Calculated properties

With DFT-r2SCAN, we obtain for LaY2Ag4Sn4 (space group Immm) a mean interband ε2 from 800 to 2500 nm of 20.
With DFT-r2SCAN, we obtain for AuHfLi (space group P4/nmm, #129) a mean interband ε2 from 800 to 2500 nm of 17.
Calculations on HfTaC2 (space group P4/mmm) with DFT-r2SCAN yield a mean interband ε2 from 800 to 2500 nm of 7.9.
Calculations on Sn3PtLa (space group Cmmm, #65) with DFT-r2SCAN yield a mean interband ε2 from 800 to 2500 nm of 28.
With DFT-r2SCAN, we obtain for Mo4Nb3 (space group R-3, #148) a mean interband ε2 from 800 to 2500 nm of 33.
With DFT-r2SCAN, we obtain for BaMgZn2Ga2 (space group P-3m1) a mean interband ε2 from 800 to 2500 nm of 20.
Calculations on NiAl6Ge2 (space group P-62m) with DFT-r2SCAN yield a mean interband ε2 from 800 to 2500 nm of 48.
Calculations on CuMg2Ge2 (space group C2/m, #12) with DFT-r2SCAN yield a mean interband ε2 from 800 to 2500 nm of 15.
Calculations on AlMg2Y (space group P4/mmm, #123) with DFT-r2SCAN yield a mean interband ε2 from 800 to 2500 nm of 28.
Calculations on Pb4Pt2BaNa (space group Amm2, #38) with DFT-r2SCAN yield a mean interband ε2 from 800 to 2500 nm of 31.
Calculations on SnAgTh (space group P63/mmc, #194) with DFT-r2SCAN yield a mean interband ε2 from 800 to 2500 nm of 30.
With DFT-r2SCAN, we obtain for ZnAu2Ag3 (space group Cmmm, #65) a mean interband ε2 from 800 to 2500 nm of 24.
Calculations on Ga12IrCa2 (space group P4/mmm, #123) with DFT-r2SCAN yield a mean interband ε2 from 800 to 2500 nm of 35.
Calculations on In2CuNb (space group P4/mmm, #123) with DFT-r2SCAN yield a mean interband ε2 from 800 to 2500 nm of 13.
Calculations on Pt2YLa (space group Amm2, #38) with DFT-r2SCAN yield a mean interband ε2 from 800 to 2500 nm of 26.
With DFT-r2SCAN, we obtain for Al5FeTi (space group P4/mmm, #123) a mean interband ε2 from 800 to 2500 nm of 27.
Calculations on Hf3Mn2Pt (space group P4/mmm) with DFT-r2SCAN yield a mean interband ε2 from 800 to 2500 nm of 32.
Calculations on InCuPd4 (space group C2/m, #12) with DFT-r2SCAN yield a mean interband ε2 from 800 to 2500 nm of 26.
With DFT-r2SCAN, we obtain for MnP-type IrSi (space group Pnma, #62) a mean interband ε2 from 800 to 2500 nm of 6.1.
With DFT-r2SCAN, we obtain for Al4AuBa2Ge3 (space group P-4m2, #115) a mean interband ε2 from 800 to 2500 nm of 33.
Calculations on Ir5MgSc2B2 (space group P4/mbm, #127) with DFT-r2SCAN yield a mean interband ε2 from 800 to 2500 nm of 15.
With DFT-r2SCAN, we obtain for Ni2TiCa (space group P4/mmm, #123) a mean interband ε2 from 800 to 2500 nm of 37.
Calculations on GaTaTi2C2 (space group P63/mmc, #194) with DFT-r2SCAN yield a mean interband ε2 from 800 to 2500 nm of 34.
With DFT-r2SCAN, we obtain for AlZn3Zr12 (space group P4/mmm, #123) a mean interband ε2 from 800 to 2500 nm of 52.